Calculated properties

| crystal | space group | system | theory | result |
|---|---|---|---|---|
| (10-10) Sn2CuAu surface | P-3m1, No. 164 | 7.3 Å film | r2SCAN meta-GGA | electronic density of states near the Fermi level (within about 0.2 eV) 0.511 states/eV per atom |
| In3Al2N2P3 | Imm2 | - | r²SCAN+D3(BJ) | volume per atom 18.8 Å³/atom |
| BaPdAgZn | R3m | (11-20) surface, 9.0 Å film | r²SCAN+D3(BJ)-ATM | E_vac − EF 3.13 eV |
| In3NSb2 | I-4m2, No. 119 | Sn-on-In substitution (Sn_{In}) (next to 4 Sb), 1 in 15 | HSE06 hybrid DFT | substitution energy E_sub 0.34 eV |
| AgSr4 | R-3m, No. 166 | Pd-on-Ag substitution (Pd_{Ag}), 1 in 7 | PET-OMAD-S (machine-learned potential) | substitution energy E_sub -1.03 eV |
| (11-20) AlCoRhRu surface | P3m1, No. 156 | 6.8 Å film | r2SCAN meta-GGA | magnetic moment per atom 0.83 μB/atom |
| (0001) SnAu2Mg4 surface | R-3m, No. 166 | 7.7 Å film | DFT (PBEsol) | E_vac − EF 3.31 eV |
| (100) Ag2SrSbAs surface | P4/nmm, No. 129 | 11.5 Å film | PET-MAD-S 1.6 (machine-learned potential) | surface energy per unit area 0.63 J/m2 |